Computed values

Within r²SCAN, monoclinic Cd3HgS2Se2 (Cm) is found to have an a-axis lattice constant of 15.73 Å, a cell length b of 4.265 Å, a cell length c of 7.379 Å, a volumetric mass density of 5.772 g/cm^3, a mean nearest-neighbour distance of 2.587 Å and an angle β between the conventional lattice vectors a and c of 118.0 deg.